DFT results

When ordered Zr0.25Ti0.75 (Pmmn, #59) is calculated with r²SCAN, from the Fermi surface, the average plasma frequency is 3.27 eV.
When Au5Si3 (C2) is calculated with r²SCAN, from the Fermi surface, the average plasma frequency is 2.78 eV.
When Mg2PbN (R-3m, #166) is calculated with r²SCAN, from the Fermi surface, the average plasma frequency is 5.90 eV.
When BiWSe2 (P-6m2, #187) is calculated with r²SCAN+rVV10, from the Fermi surface, the average plasma frequency is 5.58 eV.
When LiCu2Ge (Fm-3m, #225) is calculated with r²SCAN, from the Fermi surface, the average plasma frequency is 7.78 eV.
When copper disulphide (P-421m, #113) is calculated with r²SCAN, from the Fermi surface, the average plasma frequency is 2.99 eV.
We ran r²SCAN, from the Fermi surface on TlSnF6 (R-3) and found that its average plasma frequency is 0.33 eV.
We ran r²SCAN, from the Fermi surface on Hf3ZrN4 (Pm-3m) and found that its average plasma frequency is 9.03 eV.
When yttrium tetraboride (P4/mbm, #127) is calculated with r²SCAN, from the Fermi surface, the average plasma frequency is 3.33 eV.
When SnBi2Sb2 (P-3m1, #164) is calculated with r²SCAN, from the Fermi surface, the average plasma frequency is 2.43 eV.
When Cu3Sn (P63/mmc, #194) is calculated with r²SCAN, from the Fermi surface, the average plasma frequency is 7.10 eV.
We ran r²SCAN, from the Fermi surface on Au5InSi (P4/mmm, #123) and found that its average plasma frequency is 7.56 eV.